| formula | case | method | remark | energy of the parent bulk crystal relative to the bulk monoclinic (P21/c) phase [meV per cation] | vacuum-level shift on going from the negatively to the positively polarised face [eV] |
|---|---|---|---|---|---|
| a free-standing (101) film of 4 cation layers cut from polar orthorhombic (Pca21) Hf0.5Zr0.5O2 | polar axis c, Hf and Zr in alternate planes, bare | HSE06 on r2SCAN+rVV10 geometries | not checked against measurements | 66.5 | -1.00 |